At the r²SCAN+rVV10 level, the reaction O-H* + Si3H8 → O-SiH2(SiH3)* + SiH4 on a-SiO2 (4.1 OH/nm²) (simulation cell cross-section 1.45 nm²) (remark: this method missed its lab check on barriers; one patch of a glass that a learned potential made; the slab has a lower form) shows a transition-state energy relative to the adsorbed state of 1.85 eV and a transition-state energy relative to the separated reactants of 1.20 eV.

At the HSE06-D3(BJ)//r²SCAN+rVV10 level, the etch step (*Si)2(*SiF)SiF → (*Si)2SiF2 + *Si (F moving from its neighbour; once the site has reacted with 1 F2) on dimer-reconstructed clean (100) surface of silicon, p(2×2) with buckled dimers (1.18 nm^2 surface supercell) (remark: r2SCAN+rVV10 missed its lab check on barriers) shows a forward activation energy of 1.97 eV and a transition-state energy relative to the final state, ETS − EFS of 0.46 eV.